First-principles data

1. RhSbO4 (space group I41md), (110) surface, 11.6 Å film: HISS+SOC valence band maximum below the vacuum level 8.40 eV
2. Cs2SrPb2Se4 (space group C2/m), (010) surface, 8.6 Å film: DFT-PBEsol valence band maximum below the vacuum level 4.19 eV
3. Rb2CuCl2Br2 (space group Cmce), (001) surface, 3.6 Å film: DFT-HSE06 valence band maximum below the vacuum level 6.84 eV
4. HgZnS2 (space group Pmc21), (010) surface, 20.7 Å film: DFT-PBEsol valence band maximum below the vacuum level 5.67 eV
5. ZrF4 (space group Ccce), sheet, 3 layers: HSE06+D3 valence band maximum below the vacuum level 11.52 eV
6. Re2S3Se (space group P-1), sheet, 1 layer: HSE06+D3(BJ) valence band maximum below the vacuum level 6.17 eV
7. ZrS2, Se substituting for S in a sheet, 5.56% Se: DFT (LDA) valence band maximum below the vacuum level 6.47 eV
8. K2MgGeSe4, (100) film, about 12 Å thick (on the ordered crystal's own axes), with Te for the outermost Se: HLE17 valence band maximum below the vacuum level 6.88 eV
9. W2MoS4Te2, Te_S⁰ (site 4 of 4) in a sheet, 27-atom cell: vdW-DF3-opt2 (remark: doubtful) valence band maximum below the vacuum level 5.08 eV
10. CsRbSb2S4 (space group C2), (100) surface, 15.8 Å film: DFT-HSE06 valence band maximum below the vacuum level 4.79 eV
11. tetragonal rutile SnO2, (101) surface, 5.3 Å film: DFT-r2SCAN valence band maximum below the vacuum level 7.58 eV [measured: SnO2 (P42/mnm): ionisation energy 8.6 eV]
12. LaOH (space group F-43m), (110) surface, 6.0 Å film: r2SCAN+rVV10 valence band maximum below the vacuum level 4.35 eV
13. Sb4STe5, 2D sheet: DFT-PBEsol (remark: doubtful) valence band maximum below the vacuum level 4.90 eV
14. CaCO3-IIIb, (100) surface, 8.7 Å film: DFT-HSE06 valence band maximum below the vacuum level 6.84 eV
15. SrZn2F6 (space group C2/m), (010) surface, 4.0 Å film: DFT (LDA) valence band maximum below the vacuum level 7.87 eV
16. MgTi3O6, (11-20) thin film, about 8 Å thick (on the ordered crystal's own axes), with N for the outermost O: HISS valence band maximum below the vacuum level 7.17 eV
17. SrP2 (space group P21/c), (001) surface, 8.9 Å film: DFT-r2SCAN (remark: doubtful: the cells may differ in a second way, such as a distortion that only some of them made, so their differences needn't come from the stated change) valence band maximum below the vacuum level 3.49 eV
18. Na3Sr3Sb2Bi, (10-10) film, about 14 Å thick (on the ordered crystal's own axes), with Ca for the outermost Sr: DFT-r2SCAN valence band maximum below the vacuum level 3.33 eV
19. ScCuO2, (11-20) thin film, about 10 Å thick, with Y for the outermost Sc: DFT-HSE06 valence band maximum below the vacuum level 3.91 eV
20. ScInTe3 (space group Cmc21), 2D sheet, 2 layers: HSE03 valence band maximum below the vacuum level 5.53 eV
21. K2W2O7 (space group P21/c), (010) surface, 20.6 Å film: DFT-r2SCAN valence band maximum below the vacuum level 5.83 eV
22. pyrophyllite dehydroxylate (Al2Si4O11), 2D sheet, 1 layer: vdW-DF-C09 valence band maximum below the vacuum level 6.91 eV
23. RbLiPbCl6 (space group P312), (11-20) surface, 9.9 Å film: DFT-PBEsol valence band maximum below the vacuum level 7.13 eV
24. Ca4InSb (space group P4/mmm), (101) surface, 8.6 Å film: DFT-r2SCAN valence band maximum below the vacuum level 2.45 eV
25. FrLiMgTe2 (space group I-4m2), (100) surface, 13.9 Å film: r2SCAN+D3(BJ)-ATM valence band maximum below the vacuum level 4.75 eV
26. TlF (space group Pmmn), (010) surface, 13.3 Å film: WC valence band maximum below the vacuum level 5.51 eV
27. BeCd4SSe4 (space group R3m), (11-20) surface, 8.2 Å film: r2SCAN+D3(BJ) valence band maximum below the vacuum level 6.05 eV
28. NaPSe3 (space group C2/m), (010) surface, 15.3 Å film: DFT-r2SCAN valence band maximum below the vacuum level 4.68 eV
29. MgHg3S3Se (space group R3m), (11-20) surface, 8.3 Å film: DFT-HSE06 valence band maximum below the vacuum level 6.22 eV
30. Ga2Te5 (space group C2/m), 2D sheet, 2 layers: r2SCAN+D3(BJ) valence band maximum below the vacuum level 5.04 eV
31. BaCuSF (space group P4/nmm), (100) surface, 4.0 Å film: r2SCAN+D4+SOC valence band maximum below the vacuum level 3.79 eV
32. BaCaSi (space group Pnma), (010) surface, 10.0 Å film: DFT-r2SCAN valence band maximum below the vacuum level 2.65 eV